First-principles data

Calculations on a Li_i center in ordered Hf0.5Zr0.5O2 (space group Cmmm) with DFT (r2SCAN) (remark: this charge state isn't settled) yield a net atomic charge of Li from Bader analysis, defect charge state -1 of 0.88 e.